G0W0 from r2SCAN predicts that silver disilicate (No. 13) has a G0W0 Fermi surface complexity factor for electrons of 1.1, a me* (G0W0, lightest direction) of 0.38 m₀, a maximum eigenvalue of the G0W0 electron effective mass tensor of 0.88 m₀, an assured electron Fermi-surface complexity factor Nv*K* at the G₀W₀ level of 1.1 and an assured electron DOS mass mde from one-shot GW of 0.54 m₀.

DFT-r2SCAN gives Rh4MgSc3 (No. 229) (spin-orbit: if heavy) a ρ(300 K) for 8 nm × 8 nm wire (r2SCAN, SOC-corrected where applicable) of 14.3 uOhm cm.